1. Ga1 La1 Ni2, (10-10)-cut slab, slab thickness of about 11 Å, surface indexed in the ordered cell: DFT-PBEsol lattice constant a 4.155 Å, lattice constant b 9.467 Å, mean distance to the nearest neighbour 2.480 Å, height between the outermost atoms 9.352 Å
2. BaTa2O6 in P-31m, (10-11) surface, 10.7 Å film: DFT-PBEsol ionization potential 7.04 eV
3. Au3 Bi1 In3 Sb2 in P3m1, substitutional mercury impurity at the gold site (next to 4 In and 4 Sb), 1 of 12 replaced: r2SCAN-L (remark: doubtful: it includes the strain energy of another functional's geometry) substitution energy 0.72 eV
4. Bi2Se3O10 in C2/c, In substituting for Se (4-fold site), 1 in 6: DFT-PBEsol substitution energy 1.54 eV
5. Al3 Pt1 Ru2 in Cmmm, (010) surface, slab thickness = 12.6 Å: DFT-PBEsol density of states within about 0.2 eV of the Fermi level 0.444 states/eV per atom
6. Na3 Nb1 Se4 in I-43m: AM05 hole mass (harmonic mean over directions) 0.670 m_e
7. Cd3 Cs1 Li1 O4 in Cm, neutral missing cadmium atom (site 3 of 3), 27-atom supercell: DFT-r2SCAN theoretical widest gap near the Fermi level 1.323 eV, theoretical gap between filled and empty levels 0.000 eV
8. Au9 Ti1 in C2/m, (010) surface, slab thickness = 8.0 Å: DFT-r2SCAN work function 4.94 eV
9. Cu2 P2 Sn1 in P-3m1, (11-20) surface, slab thickness = 7.6 Å: DFT-r2SCAN work function 4.64 eV
10. Al1 As2 In2 Sb1 in Cm, (010) surface, slab thickness = 4.3 Å: TASK theoretical smallest direct gap 2.250 eV
11. B2 C1 Ni1 Rh1 Y1 in I-4m2: DFT-r2SCAN formation energy -0.69 eV/atom
12. Mg4Zn3 in P6/mmm, neutral Zn vacancy, 42-atom cell, Zn-rich: DFT-r2SCAN formation energy 0.85 eV
13. Ti3CoAl8 in P2/m, neutral Ti vacancy (next to 12 Al), 24-atom cell: DFT-r2SCAN mean outward shift of the defect site's first shell of neighbours -0.036 Å, largest shift of a host atom 0.072 Å
14. Bi1 Fe2 O6 Sc1 in Amm2, neutral missing oxygen atom (next to 1 Fe), 30 atoms per supercell, pure elements as reference: DFT (LDA) (remark: not the ground state; doubtful: it includes the strain energy of another functional's geometry) formation energy 4.05 eV
15. As5 I1 Te7 in P1, substitutional selenium impurity at the arsenic site (site 1 of 5), 1 of 10 replaced: rev-vdW-DF2 theoretical gap between filled and empty levels 0.000 eV
16. Cr1 K1 S2 in R3m, neutral native potassium interstitial, 28-atom supercell: DFT-r2SCAN largest shift of a host atom 0.551 Å
17. Ge6 Pb1 Si5 in P3m1, substitutional bismuth impurity at the germanium site (site 2 of 6), 1 of 18 replaced: DFT (LDA) (remark: doubtful: it includes the strain energy of another functional's geometry) substitution energy 1.22 eV
18. Cu3 Pt5 in P1, neutral missing platinum atom (site 4 of 5), 24-atom supercell: rev-vdW-DF2 density of states within about 0.4 eV of the Fermi level 0.898 states/eV per atom
19. Ba2TiSnO6 in Fm-3m, Al substituting for Sn, 1 in 4: DFT-HSE06 theoretical widest gap near the Fermi level 4.246 eV, theoretical gap between filled and empty levels 0.000 eV, net spin moment of the cell 0.982 μB, largest spin moment on one atom 0.112 μB
20. S2 Sc2 Se1 in Immm, substitutional titanium impurity at the scandium site, 1 of 18 replaced: DFT-HSE06 (remark: doubtful) theoretical widest gap near the Fermi level 1.784 eV, theoretical gap between filled and empty levels 1.784 eV
21. D019 Mg3Y, neutral native magnesium interstitial, 24-atom supercell: HSEsol density of states within about 0.4 eV of the Fermi level 0.522 states/eV per atom
22. Ag4 Bi3 Ca4 Sb1 in Pm: SevenNet-l3i5 (machine-learned potential) highest zone-centre vibration of the computed cell 150.4 cm⁻¹, energy of mixing from CaAgSb and CaAgBi in the Pnma structure 0.893 meV/atom
23. Au1 Pt1 Ti6 in Pm-3: r2SCAN+SOC density of states within about 0.4 eV of the Fermi level 1.085 states/eV per atom
24. Cr6 Ge6 Sc1 in P6/mmm, (10-11) surface, slab thickness = 11.5 Å: DFT-r2SCAN (remark: doubtful: the cells may be in different spin or electronic states, so their differences needn't come from the stated change) density of states within about 0.2 eV of the Fermi level 0.722 states/eV per atom